First-principles data

r2SCAN+rVV10 gives CsCmSe2 in No. 166 a Cm–Se nearest-neighbor distance of 2.94 Å and a nearest-neighbour Cs–Se distance of 3.58 Å.

r2SCAN+rVV10 predicts that La6Si2Te3Se in C2/m has a nearest-neighbour La–Si distance of 2.98 Å, a nearest-neighbour La–Se distance of 3.10 Å and a nearest-neighbour La–Te distance of 3.25 Å.

r2SCAN+rVV10 gives C11H12N2O2 in P-1 a nearest-neighbour C–H distance of 1.08 Å, a nearest-neighbour C–O distance of 1.22 Å, a closest N–N contact distance of 1.31 Å, a nearest-neighbour O–N distance of 1.36 Å and a closest C–C contact distance of 1.39 Å.

r²SCAN predicts that La3Au8Al3 in No. 12 has a nearest-neighbour Au–Al distance of 2.53 Å and a nearest-neighbour La–Au distance of 3.09 Å.

r2SCAN+U gives Ni2Fe3Sn(PO4)6 in No. 146 a nearest-neighbour P–O distance of 1.51 Å, a nearest-neighbour Fe–O distance of 1.92 Å, a nearest-neighbour Sn–O distance of 1.98 Å and a nearest-neighbour Ni–O distance of 2.08 Å.

r²SCAN predicts that Bi2Pd3RhO8 in No. 2 has a nearest-neighbour Pd–O distance of 1.98 Å, a nearest-neighbour Rh–O distance of 2.01 Å and a nearest-neighbour Bi–O distance of 2.27 Å.

r²SCAN predicts that VFe4Rh in No. 216 has a closest Fe–Fe contact distance of 2.38 Å, a nearest-neighbour Fe–Rh distance of 2.79 Å and a nearest-neighbour V–Fe distance of 2.79 Å.

r²SCAN gives BaAgZn in No. 194 a nearest-neighbour Ag–Zn distance of 2.72 Å and a nearest-neighbour Ba–Ag distance of 3.53 Å.

r²SCAN gives KAsO3 in No. 60 a nearest-neighbour As–O distance of 1.63 Å and a nearest-neighbour K–O distance of 2.76 Å.

r2SCAN+rVV10 gives Sr4CaS5 in No. 139 a nearest-neighbour Ca–S distance of 2.88 Å and a nearest-neighbour Sr–S distance of 2.92 Å.

r2SCAN+rVV10 gives Tb4SiBr6 in No. 55 a nearest-neighbour Tb–Si distance of 2.72 Å and a nearest-neighbour Tb–Br distance of 2.89 Å.

r²SCAN predicts that Ti6TaCo5 in No. 71 has a nearest-neighbour Ti–Co distance of 2.56 Å and a nearest-neighbour Ti–Ta distance of 2.66 Å.